Simulation summary

NaBe4As3 (R-3m, No. 166); PET-MAD-S 1.6 (machine-learned potential); minimum optical phonon frequency ω_min at the Γ point (imaginary modes negative) 81.82 1/cm
K2PtS2 (Cmc21, No. 36), under 2 GPa pressure; DFT (PBEsol); minimum optical phonon frequency ω_min at the Γ point (imaginary modes negative) 23.30 1/cm; direction-averaged optical dielectric constant 5.516; long-wavelength index of refraction (isotropic average) 2.349